First-principles data

[LDA] 3R-molybdenum ditelluride, freestanding sheet, 1-layer: ΔEf = -0.2 eV atom⁻¹
[LDA (VWN)] post-perovskite calcium iridate: electronic density of states near the Fermi level (within about 0.4 eV) = 0.543 states/eV per atom, largest on-site spin moment = 0.000 μB
[r2SCAN] Mg2ZnO3 (P-3m1, No. 164), F(O) (next to 3 Mg and 3 Zn), +3% biaxial strain in the (0001) plane (cubic {111}), 1 in 12 substituted (remark: doubtful: it includes the strain energy of another functional's geometry): ΔE_sub = 1.5 eV
[PET-OMat-S (machine-learned potential)] Pb5S3SeTe (R3m, No. 160): mean atomic volume = 29 Å³ per atom
[LDA] TaNbS2Se2 (C2/m, No. 12), freestanding sheet, 1-layer: electronic density of states near the Fermi level (within about 0.2 eV) = 0.543 states/eV per atom
[PBE] cupric oxide(101) (P42/mmc, No. 131), slab thickness = 7.6 Å: electronic density of states near the Fermi level (within about 0.2 eV) = 0.693 states/eV per atom
[PET-OMat-S (machine-learned potential)] ScHfCo2(110) (Fm-3m, No. 225), slab thickness = 4.4 Å: surface energy per unit area = 1.5 J/m^2
[r²SCAN+D3(BJ)] As2SbTe3 (P3m1, No. 156): calculated energy gap between occupied and unoccupied states = 0.067 eV